| formula | symmetry | system | method | remark | result |
|---|---|---|---|---|---|
| single gas-phase pair of neutral S and Ca atoms | - | best candidate found for the electronic ground state | scalar-relativistic r2SCAN | - | highest occupied molecular orbital energy at a separation of 1.6 Å -3.21 eV; highest occupied molecular orbital energy at a separation of 1.8 Å -3.89 eV; highest occupied molecular orbital energy at a separation of 2 Å -4.28 eV |
| tetragonal (P42/nmc) ZrO2 with La on 3.12% of the cation sites and Ta on 3.12% of the cation sites | - | stress-free, one quasi-random Zr30LaTaO64 cell | DFT (r2SCAN) | the same calculation in r2SCAN+rVV10 missed its lab check | εr^S (static, mean) 64.1; lowest principal low-frequency permittivity at constant strain, electronic plus ionic 19.1; intermediate principal value of the clamped static dielectric tensor 81.5; greatest principal value of the static relative permittivity tensor at zero strain change 91.5 |
| amorphous In-Zn-O with In:Zn = 1:5 | - | O atom (bonded to 1 In and 3 Zn; 3.04 Å from the defect) at an O vacancy holding one H (charge -1; as H on metal; the missing O was bonded to 4 Zn; nearest metals Zn at 1.8 Å, Zn at 1.9 Å, Zn at 2.4 Å, Zn at 2.6 Å and Zn at 3.2 Å) | HSE06 on r2SCAN geometries | such values missed their lab check; a learned potential made the glass; it may ionize in a larger cell; metals trap two of the electrons, and in HSE06 such forms are almost never as stable as charge +1 | oxygen-17 quadrupolar coupling C_Q 1.43 MHz |
| amorphous InGaZnO4 generated with a cooling rate of 270 K/ps | - | O atom (bonded to 1 In, 1 Ga and 1 Zn at 1.84 to 2.04 Å), quenched sample no. 1, free of defects | HSE06 on r2SCAN geometries | such values missed their lab check; a learned potential made the glass | oxygen-17 quadrupolar coupling C_Q 6.05 MHz |
| NaCl-type Al0.67Sc0.33N with zinc substituting for 6.25% of the cations and charge-balancing vacancies at 2.08% of the nitrogen positions | - | unstressed, disorder represented by a single Al29Sc16Zn3N47 quasirandom cell | r2SCAN+rVV10 | - | effective coordination number (ECN) of Al 5.7; average length of bonds to Al 2.063 angstrom; effective coordination number (ECN) of Sc 5.8; average length of bonds to Sc 2.165 angstrom; effective coordination number (ECN) of Zn 5.1; average length of bonds to Zn 2.128 angstrom |
| α-GaN | - | As atom occupying a N lattice site paired with a Ga vacancy (AsN–VGa), charge -2, spin 1/2, about Cs symmetry, nucleus: N with 3 Ga at 1.87 to 1.88 Å, 2.77 Å from the atom with the most spin, mean of 3 alike | hybrid DFT (HSE06) | - | p-projected spin magnetization within the atom's PAW sphere 0.081 electrons |
| monoclinic HfO2 | - | Mg atom occupying a Hf lattice site (MgHf), charge -1, spin 1/2, about C1 symmetry, nucleus: O with 3 Hf at 2.04 to 2.18 Å, 2.71 Å from the atom with the most spin | DD-PBE0 on HSE06 geometries | this charge is never the stable one | isotropic ¹⁷O hyperfine constant A_iso -10.1 MHz; anisotropic ¹⁷O hyperfine coupling constant b (A∥ = a + 2b) -8.53 MHz; N↑ − N↓ in the atom's Voronoi cell 0.048 electrons |
| splitting of chemisorbed Al(CH3)2ClF into adsorbed Al(CH3)2Cl and a fluorine adatom on Al-terminated Al3Ti(110) | - | - | harmonic transition-state theory on optB88-vdW//rev-vdW-DF2 | the same calculation in rev-vdW-DF2 missed its lab check on barriers; an adsorbate has partly split | log10(k_rev/s⁻¹) at 300 °C, per site at unit coverages 9.7 |
| W2 cluster on freestanding monolayer MoS2 with one in 16 top S atoms missing | - | lowest-energy non-flat-lying structure | r2SCAN+rVV10 | - | shortest W-W distance in the cluster 2.22 angstrom; closest contact with a surface S atom 2.34 angstrom; net Bader charge of the cluster 0.77 e; μ_spin(cluster), Hirshfeld 1.4 Bohr magnetons; adhesion energy from a single-point free-cluster reference at the supported geometry (positive if bound) 2.51 eV |
| AlCl3 adsorbed on bare monoclinic ZrO2(-111) | - | coverage 0.75 per nm², intact | rev-vdW-DF2//r2SCAN+rVV10 | not checked against measurements; counts from the monomer, though the vapour can be largely dimers; at best metastable, as a reacted form is lower in r2SCAN+rVV10 | adsorbate binding energy Eb (more negative = stronger binding) -3.09 eV |
| anatase TiO2 | I41/amd | vacancy of O next to interstitial H, charge +1, atom: Ti with 5 O at 1.84 to 1.98 Å and 1 H at 2.03 Å, 2.0 Å from the defect | r2SCAN ΔSCF | such values missed their lab check, which had only other elements; the H fills the vacancy | EB(Ti 2p) − EB(Ti 2p, perfect crystal) -0.15 eV; initial-state component of the titanium 2p XPS chemical shift, referenced to the defect-free host -0.10 eV; core-hole screening component of the titanium 2p XPS chemical shift vs. the defect-free crystal -0.05 eV |
| rock salt GaN whose anion sites are 12.5% O and whose cation sites are 4.17% vacant, the vacancies compensating the O | - | Ga46N42O6 supercell, zero stress | DFT (LDA) | the same calculation in HSE06 missed its lab check | computed band gap Eg (counting any defect levels) 1.24 eV |